Calculated properties

| Crystal | Space group | Functional | Conduction-band density-of-states effective mass [m_0] | Effective density of states in the conduction band at 300 K [cm⁻³] | E_CB2 − E_CB1 [eV] | Effective mass of holes [m_0] | Hole DOS effective mass [m_0] | Effective valence band density of states (300 K) [cm⁻³] |
|---|---|---|---|---|---|---|---|---|
| CaPb3S4 | Cmmm | r2SCAN+rVV10 | 0.26 | 3.3e+18 | 0.23 | 0.16 | 0.16 | 1.6e+18 |
| CaSbO2I | Cmcm, no. 63 | DFT (r2SCAN) | 1.4 | 3.9e+19 | 0.07 | 1.3 | 2.1 | 7.4e+19 |